Simulation summary

rev-vdW-DF2 gives CH3C(N)N* on Al/Co-terminated CoAl(110) a shortest bond from adsorbate C to surface Co of 1.99 Å, a shortest bond from adsorbate N to surface Al of 1.90 Å, a shortest bond from adsorbate N to surface Co of 1.92 Å, a C-H bond length within the adsorbate of 1.10 Å, a C-C bond length within the adsorbate of 1.50 Å and a C-N bond length within the adsorbate of 1.38 Å. rev-vdW-DF2 predicts that acetone adsorbed on bare Co(0001) (adsorbed without dissociation, 1.19/nm²) has a shortest bond from adsorbate C to surface Co of 2.01 Å. rev-vdW-DF2 predicts that CH3NHCCH2* on Co/Si-terminated CoSi(100) has a shortest bond from adsorbate C to surface Co of 2.08 Å, a shortest bond from adsorbate C to surface Si of 1.91 Å, a C-C bond length within the adsorbate of 1.42 Å and a longest C-N bond length within the adsorbate of 1.45 Å.